DFT results

According to r²SCAN+rVV10, monoclinic Cs$_3$RhI$_6$ (No. 12) has an average volume per atom of 45.6 Å³ per atom.

According to r2SCAN meta-GGA, Y3Pd2Si3 (Cmcm) has a ħω_p of 2.58 eV, an rms band velocity at the Fermi level of 4.04 ×10⁵ m/s, a λ × ρ$_0$ of 32.6 ×10⁻¹⁶ Ω m², a min. plasma freq. of 1.57 eV, an ω$_p$,max of 3.04 eV and a ρλ product along the best axis of 25.1 ×10⁻¹⁶ Ω m².

At the r2SCAN meta-GGA level, monoclinic MgAgGa$_4$ (No. 10) shows an interband imaginary permittivity ε″ at 0.5 eV of 131, an interband imaginary permittivity ε″ at 0.75 eV of 79, an interband imaginary permittivity ε″ at 1 eV of 59, an interband imaginary permittivity ε″ at 1.25 eV of 45, an interband imaginary permittivity ε″ at 1.5 eV of 36 and an interband imaginary permittivity ε″ at 2 eV of 25.

According to HSE06 hybrid DFT, tetragonal CsHF (No. 139) has a calculated smallest direct band-gap energy E$_g$,dir of 7.36 eV and a calculated E$_g$^SOC of 7.31 eV.

According to r²SCAN shifted to the HSE06 gap, tetragonal CuFe$_2$InSe$_4$ (No. 121) has an ordinary index n$_o$ at 589 nm (E ⊥ c) of 3.09 and a refractive index n in the crystallographic c direction at λ = 589 nm of 3.19.

According to r2SCAN meta-GGA, hexagonal Ce$_3$Ru$_4$Al$_{12}$ (No. 194) has a net magnetic moment μ of 0.00 μB per atom.

According to r2SCAN meta-GGA, rhombohedral YScCS (No. 160) has a mean Bader effective charge Q$_B$ of Y of 1.85 e, a mean Bader effective charge Q$_B$ of Sc of 1.79 e, a mean Bader effective charge Q$_B$ of C of -2.21 e and a mean Bader effective charge Q$_B$ of S of -1.43 e.

According to r2SCAN meta-GGA, cubic Ba$_3$Rh$_4$In$_4$ (No. 217) has a heat of formation of -0.53 eV per atom.

At the r²SCAN+U level, MgCrSi2O6 (C2/c) shows a mean Bader effective charge Q$_B$ of Mg of 1.77 e, a mean Bader effective charge Q$_B$ of Cr of 1.50 e, a mean Bader effective charge Q$_B$ of Si of 3.33 e and a mean Bader effective charge Q$_B$ of O of -1.66 e.

At the r²SCAN+rVV10 level, tetragonal La$_5$BiS$_4$ (No. 139) shows a mean Bader effective charge Q$_B$ of La of 1.57 e, a mean Bader effective charge Q$_B$ of Bi of -1.54 e and a mean Bader effective charge Q$_B$ of S of -1.57 e.

At the r²SCAN+rVV10 level, monoclinic RbCl$_5$ (No. 8) shows an electron effective mass m* of 1.60 m0.

According to r2SCAN meta-GGA, cubic Yb$_4$Os$_6$O$_{19}$ (No. 197) has a mean Bader effective charge Q$_B$ of Yb of 2.08 e, a mean Bader effective charge Q$_B$ of Os of 2.14 e and a mean Bader effective charge Q$_B$ of O of -1.11 e.

According to r2SCAN meta-GGA, tetragonal SmNiSb$_2$ (No. 129) has an optical reflectivity R at 450 nm of 51 %, an optical reflectivity R at 550 nm of 42 %, an optical reflectivity R at 633 nm of 48 % and an optical reflectivity R at 650 nm of 50 %.

According to r²SCAN+rVV10, CsAcSeS (R3m) has a calculated smallest direct band-gap energy E$_g$,dir of 3.10 eV and a calculated E$_g$^SOC of 2.89 eV.

At the r²SCAN+U+rVV10 shifted to the HSE06 gap level, trigonal CsYNiCl$_6$ (No. 149) shows a photon energy at which the direct absorption coefficient reaches 1 μm⁻¹ of 4.99 eV, a calculated absorption threshold measured from the band-gap energy of 0.33 eV, a photon energy at which the direct absorption coefficient reaches 10 μm⁻¹ of 5.06 eV, a direct optical absorption coefficient α at λ = 589 nm of 0.00 per μm and an ideal solar cell efficiency for a 0.5 μm thick absorber with direct absorption only of 0.0 %.

At the r²SCAN+U shifted to the HSE06 gap level, monoclinic Ca$_2$CoPoO$_6$ (No. 14) shows a refractive index at 589 nm in a direction 7° from the a axis of 2.66, a n (λ = 589 nm, E at 13° to b) of 2.70 and a n(589 nm) at 43° from c of 2.73.

At the r2SCAN meta-GGA level, orthorhombic AcTiAsO$_2$ (No. 63) shows a heat of formation of -2.78 eV per atom.

According to r2SCAN meta-GGA, orthorhombic Lu$_2$Mo$_3$O$_{12}$ (No. 60) has a ⟨V$_{Bader}$⟩(Lu) of 12.1 Å³, a ⟨V$_{Bader}$⟩(Mo) of 11.5 Å³ and a ⟨V$_{Bader}$⟩(O) of 19.3 Å³.

At the r2SCAN meta-GGA level, tetragonal NbVPd$_2$ (No. 123) shows a niobium electric field gradient (V$_{zz}$) of -1.80 ×10²¹ V/m², a η$_Q$(Nb) of 0.02, a magnitude of e²qQ/h at the Nb site of 13.9 MHz, a highest ν$_{NQR}$(Nb) of 2.32 MHz, a vanadium electric field gradient (V$_{zz}$) of -2.73 ×10²¹ V/m² and a η$_Q$(V) of 0.16.

At the r²SCAN+rVV10 level, Ra4CaS5 (R-3m) shows a m$_n$* parallel to the (001) plane of 0.45 m0 and an electron m* (∥ c) of 0.49 m0.

According to HSE06 hybrid DFT, FrNiAsO4 (R-3) has a maximum magnitude of the atomic-sphere moment μ(Ni) of 1.73 μ_B.

At the r2SCAN meta-GGA level, monoclinic Sc$_2$RhAu$_6$ (No. 12) shows a partial DOS of Sc 3d states at E$_F$ per eV and Sc atom of 0.48, a partial DOS of Rh 4d states at E$_F$ per eV and Rh atom of 0.37 and a partial DOS of Au 5d states at E$_F$ per eV and Au atom of 0.058.

At the r2SCAN meta-GGA level, cubic Y$_3$Ni$_6$Ge$_2$ (No. 229) shows an occupation n_4d per Y atom of 2.2, an E$_F$-referenced center of mass of the occupied Y 4d partial DOS of -2.44 eV, an occupation n_3d per Ni atom of 8.9, an E$_F$-referenced center of mass of the occupied Ni 3d partial DOS of -2.00 eV, an occupation n_4s per Ge atom of 1.4 and an E$_F$-referenced center of mass of the occupied Ge 4s partial DOS of -9.61 eV.

At the r²SCAN+rVV10 level, triclinic C$_{12}$H$_{24}$CoN$_{18}$O$_{10}$ (No. 2) shows a closest O–H contact distance of 0.97 angstrom, a closest N–H contact distance of 1.04 angstrom, a closest C–N contact distance of 1.16 angstrom and a closest Co–N contact distance of 2.03 angstrom.